crystal, case, theory, remark, result
"Cl-covered Si(001)-(2×1) with rebonded SB step edges, apart from the reacting sites", "reaction Br* + H* → HBr(g) (recombinative desorption) at two neighbouring rebonded atoms at a step's foot (Si-Br and Ge-H), in-plane supercell area 4.73 nm²", RPBE//r2SCAN+rVV10, not checked against measurements, "reaction energy (to the separated products) 2.34 eV; reaction energy (to the adsorbed products, before desorption) 2.01 eV; desorption energy of the gaseous product 0.33 eV"
amorphous MoO3 with 4.1 OH/nm² (model of the native oxide on Mo), "reaction Ru(dmpd)2 → C14H21Ru* + H* (by C-H scission; Ru(dmpd)2 = bis(2,4-dimethylpentadienyl)ruthenium), in-plane cell area 1.46 nm²", r2SCAN+rVV10, not checked against measurements; one patch of a glass that a learned potential made, reaction energy (from the separated reactants to the adsorbed products) -0.29 eV
the reaction Ti(N(CH3)2)3* → Ti(N(CH3)2)2* + N(CH3)2* on Al-terminated γ-TiAl(110), -, RPBE//rev-vdW-DF2, this method puts whole depositions too far uphill; may include the slab's own magnetism, reaction energy (each species adsorbed separately) -0.04 eV
reaction between adsorbed cyclo[C(C(CH2)(CH3))CHCHC(CH3)CHCH] and adsorbed O that yields adsorbed cyclo[C(C(CH)(CH3))CHCHC(CH3)CHCH] and OH on Ru(0001), -, RPBE//rev-vdW-DF2, not checked against measurements, reaction energy (each species adsorbed separately) 0.47 eV